DFT results

ZnAlPSe (space group R3m) | optPBE-vdW | frequency of the lowest Γ-point optical mode (negative values denote imaginary frequencies) 79.01 cm-1
cubic cobalt silicide Co₁₁Si₅ (space group Pm-3m) | MACE-MPA-0 (machine-learned potential) | frequency of the lowest Γ-point optical mode (negative values denote imaginary frequencies) 50.71 cm-1